In the lab, CdTe (F-43m) shows a bulk modulus of 42.1 GPa. At the PET-MAD-S 1.6 (machine-learned potential) level, CdTe in P6₄22, No. 181 shows a bulk modulus of 43 GPa.
At the PET-OMat-S (machine-learned potential) level, ordered In₀.₈Ga₀.₂P₀.₄Sb₀.₆ in R3m, No. 160 shows a bulk modulus of 43 GPa.
According to PBE+D3(BJ), SnSe₂ in P6₃mc, No. 186 (on the lattice of SnS2) has a bulk modulus of 67 GPa.
According to MACE-MPA-0 (machine-learned potential), ordered Ga₀.₅Al₀.₅As₀.₅Sb₀.₅ in R3m, No. 160 has a bulk modulus of 57 GPa.
According to SevenNet-l3i5 (machine-learned potential), In₇P₄As₂Sb in Cm, No. 8 has a bulk modulus of 50 GPa.
At the PET-OMAD-S+D3(BJ) (machine-learned potential) level, ordered HfS₁.₅Se₀.₅ in P3m1, No. 156 shows a bulk modulus of 46 GPa.
At the DFT (PBEsol) level, ordered Sc₀.₅Ga₀.₅N in R3̄m, No. 166 shows a bulk modulus of 219 GPa.
According to DFT (PBE), trirutile-type Li₂TiF₆ (on the lattice of Li2MnF6) has a bulk modulus of 59 GPa.
According to DFT (PBE), InBP₂ in P4̄m2, No. 115 has a bulk modulus of 93 GPa.
According to MACE-MPA-0 (machine-learned potential), L12 CoPd₃ has a bulk modulus of 158 GPa.
According to PET-OMat-S+D3(BJ) (machine-learned potential), ordered Hf₀.₅Zr₀.₅S₂ in P3̄m1, No. 164 has a bulk modulus of 42 GPa.
At the SevenNet-l3i5 (machine-learned potential) level, ordered Mg₀.₅Zn₀.₅SnO₃ in R3, No. 146 shows a bulk modulus of 141 GPa.